compound, case, theory, remark, "C 1s core-level shift with respect to C bound to 2 H, N and C in gaseous TEMAH [eV]"
amorphous SiO₂ with a surface Si-CH₃ density of 4.1 nm⁻², "C atom (in a molecule with no bond to the surface; bonded to 2 H, N and C; one of 4 alike) of intact adsorbed Hf(NEtMe)4, adsorption density 0.69 nm⁻²", PBEsol ΔSCF on r2SCAN+rVV10 geometries, "not checked against measurements; one small patch, and a learned potential made the glass", -0.75